V9Te5Se3 (P1); HSE06 (remark: doubtful: it includes the strain energy of another functional's geometry); energy of mixing from V9Se8 and V9Te8 in the P1 structure 15.77 meV/atom
triclinic V9Te2Se6 (P1); BEEF-vdW (remark: doubtful: it includes the strain energy of another functional's geometry); energy of mixing from V9Se8 and V9Te8 in the P1 structure 21.96 meV/atom